Computed values

optB86b-vdW on r²SCAN geometries predicts that La solute in Ti (P63/mmc, no. 194) (remark: the same calculation in r2SCAN missed its lab check on differences between solutes) has an equilibrium activation energy of diffusion by vacancies, from its most stable site of 2.26 eV. RPBE on r²SCAN geometries predicts that dissolved Rh in Nb (Im-3m) (remark: the same calculation in r2SCAN missed its lab check on differences between solutes) has an equilibrium activation energy of diffusion by vacancies, from its most stable site of 3.84 eV. RPBE on r²SCAN geometries gives Rh solute in Al (Fm-3m, no. 225) (remark: the same calculation in r2SCAN missed its lab check on differences between solutes) an equilibrium activation energy of diffusion by vacancies, from its most stable site of 1.86 eV.